post-reaction complex of the ligand exchange WCl5 + Ga(CH3)3 → W(CH3)Cl4 + Ga(CH3)2Cl in the gas phase, multiplicity: doublet
functional: ωB97X-D3(BJ)
W-Cl distance (bond that the reaction breaks): 2.60 Å
W-Cl Mayer bond order (bond that the reaction breaks): 0.48
Ga-C distance (bond that the reaction breaks): 5.17 Å
Ga-C Mayer bond order (bond that the reaction breaks): 0.00
W-C distance (bond that the reaction forms): 2.10 Å
W-C Mayer bond order (bond that the reaction forms): 1.11